{"formula": "Ca3Ga4Rh4", "sg": "I-43m", "xc": "r²SCAN", "E_f [eV/atom]": -0.7}
{"formula": "AgIn2Zr", "sg": "P4/mmm", "xc": "r²SCAN", "E_f [eV/atom]": -0.3}
{"formula": "CsCu2Te8Ti2", "sg": "Cm", "xc": "r²SCAN+rVV10", "E_f [eV/atom]": -0.6}
{"formula": "Cu16La7O32Zn", "sg": "P1", "xc": "HSE", "E_f [eV/atom]": -1.5}
{"formula": "Ba24Bi15O64Pa", "sg": "R3m", "xc": "r²SCAN", "E_f [eV/atom]": -2.0}
{"formula": "InSe3Si", "sg": "P-31m", "xc": "rev-vdW-DF2", "E_f [eV/atom]": -0.5}
{"formula": "Cu8Ho8NiPb7", "sg": "Cm", "case": "no spin", "xc": "r²SCAN", "E_f [eV/atom]": -0.4}
{"formula": "InNY2", "sg": "Cmcm", "xc": "r²SCAN", "E_f [eV/atom]": -1.2}
{"formula": "Ge32PtSi31", "sg": "P-43m", "xc": "r²SCAN", "E_f [eV/atom]": 0.0}
{"formula": "CoPPd", "sg": "P4/nmm", "xc": "r²SCAN", "E_f [eV/atom]": -0.5}
{"formula": "Ge7MoO32Zr8", "sg": "I-4", "xc": "HSE", "E_f [eV/atom]": -2.7}
{"formula": "YAsO3", "sg": "P21/m", "xc": "r²SCAN", "E_f [eV/atom]": -2.6}
{"formula": "VI2Br", "sg": "C2/m", "xc": "r²SCAN+rVV10", "E_f [eV/atom]": -0.8}
{"formula": "cinnabar (HgS)", "xc": "r²SCAN+rVV10", "E_f [eV/atom]": -0.2, "expt.": "formation enthalpy = -13.9 kcal/mol (cinnabar (red))"}
{"formula": "K2SrTa2O7", "sg": "I4/mmm", "xc": "r²SCAN+rVV10", "E_f [eV/atom]": -3.1}
{"formula": "HfN4Zr2", "sg": "Pnma", "xc": "r²SCAN", "E_f [eV/atom]": -1.8}
{"formula": "Sn2Zr", "sg": "P6_222", "xc": "r²SCAN", "E_f [eV/atom]": -0.4}
{"formula": "Ti4GaC2", "sg": "R-3m", "xc": "r²SCAN", "E_f [eV/atom]": -0.7}
{"formula": "K2NiF4-type Ca2O4Si", "sg": "I4/mmm", "xc": "r²SCAN", "E_f [eV/atom]": -3.2, "expt.": "Ca2O4Si (β, P21/c): formation enthalpy = -2310 kJ/mol, or -3.4203 eV/atom (298 K)"}
{"formula": "Co6FeGe3", "sg": "P2_1/m", "xc": "r²SCAN", "E_f [eV/atom]": 0.0}
{"formula": "defect chalcopyrite CdGa2Se4", "sg": "I-4", "xc": "r²SCAN", "E_f [eV/atom]": -0.8}
{"formula": "Fe6PbSi", "sg": "P4/mmm", "xc": "r²SCAN", "E_f [eV/atom]": 0.1}
{"formula": "BiNSr3", "sg": "P6_3/mmc", "xc": "r²SCAN", "E_f [eV/atom]": -1.1}
{"formula": "N3Rb3Re", "sg": "P2_1/c", "xc": "r²SCAN", "E_f [eV/atom]": -0.4}